Simulation summary

Formula & Symmetry & Functional & Result \\
\hline
HfGeO4 & I41/a & HSE06 & computed band gap 6.21 eV \\
tetragonal Sn$_8$Cu$_2$NiIn & #139 & r²SCAN+rVV10 & volume 23.3 Å³/atom \\